Computed values

Task: estimate the DFT-PBEsol result for the perovskite polymorph of SrSnO3 ((111) film at 0% biaxial strain, space group Pnma, pseudocubic axes a ≤ b ≤ c) (remark: the same calculation in r2SCAN+rVV10 missed its lab check; r2SCAN+rVV10 missed a lab check of how strain shifts anatase's soft mode).
Answer: frequency of the soft mode polarized along a 119 cm^-1, soft-mode frequency (E ∥ b) 150 cm^-1, soft-mode frequency (E ∥ c) 150 cm^-1, soft-mode fraction of the ionic dielectric constant along a 0.12, fractional soft-mode contribution to ε_ion along b 0.12 and relative contribution of the soft mode to the lattice dielectric constant along c 0.12

Q: What does DFT-PBEsol give for a 3-atom Re cluster on Si(111), with one H on each top Si atom (lowest form found, including any reaction with the surface) (remark: the same calculation in r2SCAN+rVV10 missed its lab check; it reacts with the surface, and a lower structure may well be missing)?
A: The binding energy per atom relative to isolated adatoms (positive = bound) is 0.43 eV, the formation energy per metal atom (reference: bulk metal) is 2.44 eV and the mean adsorption energy per atom relative to free atoms (positive = exothermic) is 6.35 eV.

Q: What does harmonic transition-state theory on r2SCAN+rVV10//rev-vdW-DF2 give for the reaction CH3OH* → CH3O* + H* on Rh(111) precovered with 6.0 CO per nm² (1.01 nm² cell) (remark: the same calculation in rev-vdW-DF2 missed its lab check on clean surfaces' barriers; any barrier to entering the layer is left out; the slab's lower magnetic state isn't used)?
A: The decadic logarithm of the reactive sticking coefficient at 300 °C in the absence of blocking by the layer is -2.2.

Q: What does DFT (r2SCAN) give for an In atom (neighbours O at 2.11, 2.14, 2.16 and 2.21 Å; nearest metal In at 2.90 Å; 2.14 Å from the defect) with the most spin in its sphere at an O vacancy holding one H (charge 0; as H on metal; the missing O was bonded to 2 In and 1 Ga; nearest metals In at 2.0 Å, In at 2.1 Å, In at 3.4 Å, In at 3.5 Å and In at 3.7 Å) in amorphous InGaO_x (In/Ga = 3/1) (remark: not checked against measurements; a learned potential made the glass; this method's Ga and In couplings were 30 to 70% too small in two measured radicals; the isotropic part lacks core polarization; this form is never the stable one in HSE06)?
A: The ¹¹⁵In isotropic hyperfine coupling constant is 2528 MHz, the smallest-magnitude principal value of the ¹¹⁵In hyperfine tensor is 2459 MHz, the intermediate-magnitude principal value of the ¹¹⁵In hyperfine tensor is 2463 MHz and the largest-magnitude eigenvalue of the In-115 hyperfine matrix is 2663 MHz.

Q: What does r2SCAN ΔSCF give for an O atom (of a hydroxyl; neighbours Ga at 1.90 Å (which has 5 O), Ga at 2.00 Å (6 O); H at 0.963 Å; 0.96 Å from the defect) at interstitial H (charge -1; as a hydroxyl; nearest metals Ga at 2.4 Å, Ga at 2.4 Å, Ga at 2.5 Å, In at 2.7 Å and In at 2.9 Å) in amorphous In-Ga-Zn oxide (In:Ga:Zn = 1:4:1) (remark: a learned potential made the glass; metals trap two of the electrons, and in HSE06 such forms are almost never as stable as charge +1; includes a lasting rearrangement of the glass; without the cell's charged background, about 0.2 eV higher per unit of positive charge)?
A: The O 1s chemical shift in binding energy, referenced to the average of all O sites in the defect-free film is 1.13 eV.

Q: What does rev-vdW-DF2 give for an ordered monolayer of the phosphonic acid C10H6F17O3P (R-PO(OH)2 → RPO3H* + ½ H2, R = 1H,1H,2H,2H-perfluorodecyl) on bare TiN(100) surface (3.74 molecules per nm², 2 per cell) (remark: this kind of calculation missed its lab check; such tilts were far too large)?
A: The average tail tilt angle from the surface normal is 4 degrees.

Q: What does PBE0-D3(BJ) on r2SCAN+rVV10 geometries give for the reaction Si-O + HF → Si-F + H-O of one molecule with one Si-O bond in vitreous SiO2 (lowest found in a search over such bonds) (remark: barely checked against measurements; a learned potential made the glass; probably about 0.2 eV too low, to judge by coupled cluster on molecules)?
A: The relative TS energy ΔETS (w.r.t. the gas-phase reactant and guest-free glass) is 0.57 eV.

Task: estimate the rev-vdW-DF2 result for IrH(PF3)4* on Al/Ir-terminated IrAl(110) (remark: this method missed its lab check on binding energies).
Answer: adsorption Gibbs free energy ΔG_ads(T, p) at T = 200 °C and p = 10 Pa, harmonic approximation 0.82 eV, adsorption Gibbs free energy ΔG_ads(T, p) at T = 300 °C and p = 10 Pa, harmonic approximation 1.10 eV and adsorption Gibbs free energy ΔG_ads(T, p) at T = 400 °C and p = 10 Pa, harmonic approximation 1.37 eV

Task: estimate the r2SCAN ΔSCF result for a W atom (bonded to 14 W at 2.69 to 3.18 Å; 4.4 Å into the electrode from the electrode's outer plane) in a stack of m-HfO2(010) between two W(110) contacts (5.6 extra O/nm²) (remark: atoms' shifts narrowly missed their lab check; one small model of the interface).
Answer: tungsten 4f7/2 photoelectron binding energy Eb below the Fermi level, calibrated to one experimental reference line 31.09 eV and W 4f core-level shift (CLS) with respect to the mean line inside the electrode 0.00 eV

Task: estimate the hybrid DFT (HSE06) result for Ga_C in cubic diamond (C) (net spin 1 μB at charge 0 and 0 μB at charge -1) (remark: such values missed their lab check).
Answer: reorganisation energy λ for q = 0, starting at the q = -1 equilibrium geometry 0.21 eV, Huang–Rhys factor S for relaxation in charge state 0 from the geometry of charge state -1 2.7, effective vibrational quantum ħΩ at charge 0 along the generalized coordinate Q between charge states 0 and -1 80 meV, reorganisation energy λ for q = -1, starting at the q = 0 equilibrium geometry 0.25 eV, Huang–Rhys factor S for relaxation in charge state -1 from the geometry of charge state 0 2.8 and effective vibrational quantum ħΩ at charge -1 along the generalized coordinate Q between charge states 0 and -1 90 meV

Task: estimate the LAK + Boltzmann transport with a constant relaxation time result for SrPt3Al2 (P6/mmm, No. 191) (r2SCAN structure) (remark: the same calculation in r2SCAN missed its lab check on Hall coefficients for a constant mean free path; so anisotropic that a polycrystal's value can lie far from the mean).
Answer: weak-field ordinary Hall coefficient at 295 K with the magnetic field along the a axis 1.35 ×10⁻¹⁰ m³/C, ordinary Hall coefficient R0 in the low-field limit (T = 295 K, H ∥ c, negative for electrons) -4.32 ×10⁻¹⁰ m³/C and orientationally averaged weak-field ordinary Hall coefficient at 295 K -0.543 ×10⁻¹⁰ m³/C

Q: What does r2SCAN-D4//ωB97X-D3(BJ) give for the reaction CuF(g) → Cu(g) + F(g) (remark: not checked against measurements)?
A: The energy required to break the bond at T = 0 K is 4.19 eV.